Simulation summary

Q: What does DFT-HSE06 give for the fluorine–vacancy complex (FO–VO) in monoclinic HfO2 (charge -2, spin 1/2, on the O site with 4 Hf at a mean 2.20 Å and the O site with 3 Hf at a mean 2.08 Å, about C1 symmetry, nucleus: O with 4 Hf at 2.08 to 2.26 Å, 2.13 Å from the atom with the most spin)?
A: The ¹⁷O Fermi contact term is -6.31 MHz, the ¹⁷O anisotropic HFCC A_aniso (A∥ = A_iso + 2A_aniso) is -5.49 MHz, the ¹⁷O nuclear quadrupole coupling e²Qq/h is -0.97 MHz, the EFG asymmetry (V_xx − V_yy)/V_zz is 0.34, the net spin within the atom's Voronoi cell is 0.074 electrons and the spin-up minus spin-down s occupation in the atom's PAW sphere is 0.001 electrons.

Q: What does DD-PBE0 on HSE06 geometries give for the vacancy–hydrogen complex (V_O–H_i) in α-quartz SiO2 (P3221, trigonal) (charge 0, spin 1/2, about C1 symmetry, nucleus: O with 2 Si at 1.61 Å, 2.94 Å from the atom with the most spin) (remark: this charge is never the stable one)?
A: The ¹⁷O Fermi contact term is -59.9 MHz, the ¹⁷O anisotropic HFCC A_aniso (A∥ = A_iso + 2A_aniso) is -6.99 MHz, the ¹⁷O nuclear quadrupole coupling e²Qq/h is -5.70 MHz and the net spin within the atom's Voronoi cell is 0.080 electrons.